First-principles data

amorphous HfO₂ with 6.7 OH per 100 Å² of surface, reaction O-H* + Ru(EtCp)2 → O-Ru(EtCp)* + EtCpH (Ru(EtCp)2 = bis(ethylcyclopentadienyl)ruthenium) at a full inhibitor layer of acetylacetone (enol) (bound by Hacac + OH* → C5H7O2* + H2O; 3.3 per nm²), 1.19 nm² periodic slab, gas held at 10 Pa / transition-state theory on HSE06-D3(BJ)//r2SCAN+rVV10 (remark: not checked against measurements; a higher saddle may lie on the way; a surface atom is drawn up, over an unknown barrier; an unconfirmed saddle; crowded by its periodic images; one patch of a glass that a learned potential made; with estimated vibrations) / Arrhenius activation energy E_a with the adsorbed state as initial state, T = 250 °C: 4.66 eV / log10 of the first-order rate constant for reaction of the adsorbed species, in s⁻¹, at 250 °C: -32.4